Calculated properties

Q: What does r2SCAN give for NiIrS4 (P21/c)?
A: The shortest S–S distance is 2.12 angstrom, the minimum iridium–sulfur bond distance d_min is 2.34 angstrom and the minimum nickel–sulfur bond distance d_min is 2.34 angstrom.